Simulation summary

- rhombohedral TaTiO$_4$ in R-3m, no. 166: CHGNet 0.3.0 (machine-learned potential) (remark: without LO-TO splitting) highest zone-center phonon 564 cm-1
- orthorhombic Ti$_2$SiGe in Pmmm, no. 47: LDA (remark: without LO-TO splitting) highest zone-center phonon 377 cm-1